Simulation summary

Compound & Space group & Case & Theory & Result \\
\hline
ScGe$_2$SbTe$_5$ & P3m1 & - & DFT-PBE & calculated direct gap E$_g$,dir 0.398 eV \\
CrPS4 & C2/m & -0.75% biaxial strain in the (001) plane & DFT (LDA) & total magnetic moment per atom 0.5 μB per atom \\
molybdenum monoboride & I4$_1$/amd & +3% uniaxial deformation along [100] & DFT-PBEsol & mean density of states in a window of roughly ±0.2 eV centred on E$_F$ 0.347 states/eV per atom; energy relative to the unstrained structure 12.45 meV atom⁻¹; σ (uniaxial, tension positive) 12.71 GPa \\
Zn$_2$Mn$_6$BN & P4/mmm & - & DFT-r2SCAN & mean density of states in a window of roughly ±0.2 eV centred on E$_F$ 0.396 states/eV per atom; spin polarisation near the Fermi level -16.06 %; maximum atom-resolved spin moment 3.002 μ_B \\
hexagonal NiMg$_2$ & P6$_2$22 & +2.4% equibiaxial strain in (10-10), other strain components zero & DFT-r2SCAN & mean density of states in a window of roughly ±0.4 eV centred on E$_F$ 0.510 states/eV per atom \\
Nb$_4$TiHf$_2$N$_7$ & Imm2 & - & DFT-PBEsol & maximum distance from Hf to its first-shell neighbors 2.196 angstrom \\
ScLaSrO$_4$ & I4mm & - & SevenNet-0+D3(BJ) (machine-learned potential) & ΔE$_f$ -3.4 eV/atom \\
CsPbSnBr5 & Fmmm & - & DFT (LDA) & bulk modulus B$_0$ 22 GPa \\